DFT results

Within B2GP-PLYP-D3(BJ)//ωB97X-D3(BJ), the gas-phase dissociative ionization e⁻ + WO(NMe2) → WO⁺ + NMe2 + 2 e⁻ (remark: not checked against measurements) is found to have a thermochemical threshold energy at 0 K of 11.48 eV.